First-principles data

With HSE06 on r²SCAN geometries, we obtain for an In atom (bonded to 5 O at 2.04 to 2.26 Å) in amorphous ternary oxide containing indium and gallium in a mole ratio of 3 to 1 (defect-free, melt-quenched sample 8) (remark: such values missed their lab check, which had only other elements; a learned potential made the glass) a quadrupole coupling C_Q of ¹¹⁵In of 204 MHz.